DFT results

BN [F-43m], Be on B's site next to a vacancy of N, charge 0 by DFT-r2SCAN (remark: such values missed their lab check, which had only other elements) -> B 1s core-electron binding energy shift ΔCEBE referenced to defect-free bulk (initial-state model, mean of 3 atoms at a distance of 2.0 Å from the defect centre) 0.49 eV